When MgSiF6 [R-3] is calculated with r²SCAN (remark: doubtful), the hole mass (harmonic mean over directions) is 9.017 m_e.

We ran MACE-MPA-0 (machine-learned potential) on Ag₃Cd₂BiO₆ [No. 12] (-1% isotropic strain within the (010) plane) and found that its volume is 16.5 Å³/atom.

When ZrPdGeSi [No. 31] is calculated with HSE06, the density of states within about 0.2 eV of the Fermi level is 0.164 states/eV per atom.

We ran SevenNet-0 (machine-learned potential) on PtPd₃Mn₄ [No. 139] (under uniaxial strain of -3.6% in the [100] direction) and found that its volume is 15.1 Å³/atom.

When Sc₃Ru₂Au [No. 123] is calculated with PBEsol, the volume is 16.8 Å³/atom.

When MgAl₂Se₄ [No. 121] is calculated with PET-OMAD-S (machine-learned potential), the elastic constant C44 is 20.21 GPa, the Poisson's ratio (Hill average) is 0.293, the longitudinal speed of sound in a polycrystal is 4.065 km/s, the transverse speed of sound in a polycrystal is 2.200 km/s and the elastic Debye temperature is 251.2 K.

We ran HSE06 on NbNiSn [No. 216] and found that its theoretical band gap is 0.00 eV.

We ran PBEsol on PbTaNbO6 [Cm] and found that its volume is 14.7 Å³/atom.

We ran TM on InTeS [No. 63] (at 1.5 GPa) and found that its density of states within about 0.2 eV of the Fermi level is 0.217 states/eV per atom.

We ran OFR2 on La2AuAg3 [Pmm2] (at 2 GPa) and found that its volume is 22.9 Å³/atom.

We ran PBEsol on ordered Mo₀.₇₅W₀.₂₅O₂ [No. 221] (remark: doubtful: the cell and its end members may not have kept one structure) and found that its energy of mixing from MoO2 and WO2 in the Fm-3m structure is -22.23 meV/atom.

We ran r²SCAN on Co₂MnFe [No. 123] (remark: doubtful) and found that its energy of mixing from CoFe and CoMn in the Pm-3m structure is -31.10 meV/atom.

When SrAg₂Si₂ [No. 139] is calculated with r²SCAN, the phonon-limited resistivity at 300 K is 10.2 μΩ cm.

When Cs4Au2PBi [Amm2] is calculated with PET-MAD-S 1.6 (machine-learned potential), the bulk modulus is 16 GPa.

We ran PBEsol on MgPd₂Ga [No. 123] and found that its density of states within about 0.2 eV of the Fermi level is 0.449 states/eV per atom and its mean Fermi velocity is 6.389 10⁵ m/s.

We ran WC on MgPbSe₂ [No. 164] and found that its hole mass (harmonic mean over directions) is 0.239 m_e.